First-principles data

formula & symmetry & system & method & remark & result \\
\hline
cubic ZrP₁₂ & No. 225 & - & DFT-r2SCAN & - & D(E) averaged from about 0.4 eV below to about 0.4 eV above E_F 0.799 states/eV per atom \\
monoclinic Zr₂HfPdSi₄ & No. 6 & - & MACE-MPA-0 (machine-learned potential) & - & volume per atom 16.9 Å3/atom \\
cubic SrWF₆ & No. 225 & starting from the Fm-3m structure & DFT (LDA) & - & total-energy difference E − E_P312 -9.85 meV per atom \\
monoclinic InNbP₂O₈ & No. 12 & at 6 GPa & DFT-PBEsol & doubtful: the result may have an error that comes from the set-up or the analysis & optical reflectivity at a wavelength of 589 nm 7.375 %; refractive index n (λ = 589 nm) 1.734; extinction coefficient at 589 nm 0.116 \\
orthorhombic Zn₄S₃Se & No. 38 & - & rev-vdW-DF2 & - & volume per atom 19.4 Å3/atom \\
In3PtAu2 & P4/mmm & - & DFT (LDA) & - & volume per atom 18.6 Å3/atom \\
orthorhombic TaNbMn & No. 74 & in the ferromagnetic phase & BEEF-vdW & - & net magnetic moment μ 0.24 μ_B/atom \\
C20H10Br8O4 & P-1 & - & TASK & - & hole effective mass (harmonic mean over directions) 2.187 m₀ \\